Calculations on Pd5HgSe [P4/mmm] (r2SCAN structure) with HSE06 + Boltzmann transport with a constant mean free path (remark: not checked against measurements) yield a transverse orbital magnetoresistance Δρ/ρ (averaged over three axes, with field times mean free path at 100 T nm) of 2.1 %, a transverse orbital magnetoresistance Δρ/ρ (averaged over three axes, with field times mean free path at 1000 T nm) of 45 %, a longitudinal orbital magnetoresistance Δρ/ρ (averaged over three axes, with field times mean free path at 100 T nm) of 0.57 % and a longitudinal orbital magnetoresistance Δρ/ρ (averaged over three axes, with field times mean free path at 1000 T nm) of 12 %.